First-principles data

r²SCAN+rVV10 gives BiRhTe (bismuth rhodium telluride) in P2$_{1}$3 a formation energy of -0.4 eV/atom.

r²SCAN+U gives TiGe$_{2}$O$_{6}$ in P4$_{2}$/mnm (temperature: 300) a lattice thermal conductivity along the c axis at 300 K (BTE, r2SCAN+U) of 23.02 W/mK and an enhancement of lattice thermal conductivity by isotopic purification at 300 K (r2SCAN+U) of 3.2 %.

Boltzmann equation in r²SCAN predicts that ordered Ga$_{1.25}$Al$_{0.75}$O$_{3}$ in P1 (temperature: 300) has a lattice thermal conductivity (κ$_{xx}$ + κ$_{yy}$ + κ$_{zz}$)/3 at 300 K (r2SCAN, BTE) of 17.07 W/mK, a smallest principal value of the lattice thermal conductivity tensor at 300 K calculated with the r²SCAN functional of 14.3 W/mK, a ratio of largest to smallest principal lattice thermal conductivity at 300 K from the phonon Boltzmann equation at the r²SCAN level of 1.42, a mean phonon Γ/ω at 300 K (r2SCAN BTE) of 1.02 % and a proportion of κ$_{L}$ due to wave-like phonon tunnelling at 300 K (Boltzmann equation, r2SCAN) of 2.53 %.

DFT-r2SCAN predicts that Pb2AlTaO6 in Fm-3m has a formation energy of -2.4 eV/atom.

DFT-r2SCAN gives the (001) surface of Ag3Au3In in Ama2 (another cut) a γ$_{surf}$ of 0.8 J/m^2.

phonons at Γ and the response to a field (r²SCAN+rVV10) gives Au$_{2}$SbAsTe$_{2}$ in Cc (temperature: 600, bands: hse06, carriers: holes, doping: 19) a static dielectric constant used in AMSET of 36.1 and an effective polar-optical-phonon (POP) energy of 14 meV.

DFT-r2SCAN gives Ru$_{4}$Co$_{2}$V$_{2}$Ta$_{3}$TiCaSb$_{7}$ in R3m (temperature: 300) a phonon thermal conductivity along the c axis at 300 K from r2SCAN Boltzmann transport calculations of 2.78 W/mK.

r²SCAN+U gives the (0001) face of TiVO$_{3}$ (titanium vanadium oxide) in R$\bar{3}$ a γ$_{surf}$ of 1.4 J/m^2.

r²SCAN+U gives K$_{2}$NiTiO$_{4}$ (potassium nickel titanium oxide) in Pca2$_{1}$ a modulus of rigidity of 22 GPa and a Young's modulus of 59 GPa.

DFT-r2SCAN gives TiThMgBaO$_{6}$ in Pc a mean atomic volume of 13 Å^3/atom.

DFT-r2SCAN gives CaCuPt$_{2}$O$_{6}$ (calcium copper platinum oxide) in Cmmm a bulk modulus of 197 GPa.

DFT-r2SCAN predicts that actinium bromide in R$\bar{3}$c has an electron DOS mass of 1.88 m0, a m*$_{DOS}$,h of 15.29 m0, a minimum energy separation to the next conduction band for states near the CBM of 0.15 eV, an electron effective mass in the lightest direction of 0.89 m0, an effective electron mass m$_{n}$* in the direction of largest mass of 1.00 m0 and an energy separation between the CBM and the opposite-spin conduction band edge of 0.00 eV.

Boltzmann equation in r²SCAN gives Ag2ZnPtO4 in P2/m (temperature: 300, grain: 50) a lattice thermal conductivity (κ$_{xx}$ + κ$_{yy}$ + κ$_{zz}$)/3 at 300 K (r2SCAN, BTE) of 12.91 W/mK, a lattice thermal conductivity along the least conductive direction at 300 K (BTE, r2SCAN) of 6.85 W/mK, a ratio of largest to smallest principal lattice thermal conductivity at 300 K from the phonon Boltzmann equation at the r²SCAN level of 2.43, a mean phonon Γ/ω at 300 K (r2SCAN BTE) of 1.73 %, a proportion of κ$_{L}$ due to wave-like phonon tunnelling at 300 K (Boltzmann equation, r2SCAN) of 1.27 % and a r²SCAN κ$_{l}$,avg at T = 300 K and grain size d = 50 nm of 6.3 W/mK.

DFT-r2SCAN predicts that Fe$_{3}$CoNi$_{4}$ intermetallic in I4/mmm has a formation energy of -0.1 eV/atom.

r²SCAN, of the electrons alone, at long wavelengths gives CaMgZn$_{2}$O$_{4}$ (calcium magnesium zinc oxide) in Cmc2$_{1}$ a refractive index anisotropy (Δn) of 0.045 and a refractive index of 1.877.

r²SCAN+rVV10 predicts that MgAl38SiSb40 in P-42m has a net spin moment of 0.0 Bohr magnetons per atom.

DFT-HSE06 predicts that Si$_{3}$B$_{4}$O$_{12}$ in P1 has a theoretical direct band gap of 8.01 eV.

a thermal average over PBEsol's bands (fitted to HSE06's, with spin-orbit coupling) predicts that As$_{2}$Te$_{2}$S in R$\bar{3}$m has an electron conductivity effective mass (HSE06) of 0.139 m0.

isotropic Eliashberg theory in r²SCAN predicts that Pb$_{3}$Sn intermetallic in P6$_{3}$/m has a T$_{c}$ (isotropic Migdal–Eliashberg) of 7.4 K.

r²SCAN+rVV10 predicts that NaYSnTe3 in Imm2 has a mean atomic volume of 32 Å^3/atom.

DFT-r2SCAN predicts that BeCuLiSiS$_{4}$ in I$\bar{4}$ (temperature: 300) has a phonon thermal conductivity κ$_{ph}$ in the direction where it is highest, from the Boltzmann equation with r2SCAN at 300 K of 7.83 W/mK, a Tr(κ$_{L}$)/3 of the isotopically pure material at 300 K (BTE, r2SCAN functional) of 7.55 W/mK, a r2SCAN BTE 4ph share of heat-carrying phonon scattering at T = 300 K of 8.2 %, a phonon mean free path at which the normalized cumulative κ$_{L}$ reaches 0.5 (BTE with r2SCAN, T = 300 K) of 139.6 nm, a lattice thermal conductivity along the a axis at 300 K from the Boltzmann transport equation with r2SCAN of 7.31 W/mK and a b-axis lattice thermal conductivity at 300 K from the Boltzmann transport equation with r2SCAN of 7.31 W/mK.

DFT-r2SCAN gives NaLuF4 in P3 a formation energy of -4.0 eV/atom.

Boltzmann equation in r²SCAN gives Al$_{2}$PON$_{3}$ in P2$_{1}$/m (temperature: 300, grain: 20) a lattice thermal conductivity (κ$_{xx}$ + κ$_{yy}$ + κ$_{zz}$)/3 at 300 K (r2SCAN, BTE) of 80.39 W/mK, a lattice thermal conductivity along the least conductive direction at 300 K (BTE, r2SCAN) of 47.69 W/mK, a ratio of largest to smallest principal lattice thermal conductivity at 300 K from the phonon Boltzmann equation at the r²SCAN level of 2.79, a mean phonon Γ/ω at 300 K (r2SCAN BTE) of 0.39 %, a proportion of κ$_{L}$ due to wave-like phonon tunnelling at 300 K (Boltzmann equation, r2SCAN) of 0.33 % and a r²SCAN κ$_{l}$,avg at T = 300 K and grain size d = 20 nm of 16.8 W/mK.

the bands' velocities (r²SCAN, with PBEsol's spin-orbit correction) gives ScHfAs$_{2}$ (scandium hafnium arsenide) in P4/mmm (spin-orbit: if heavy) a bare plasma frequency from the r2SCAN functional, after any correction for spin-orbit effects of 5.15 eV.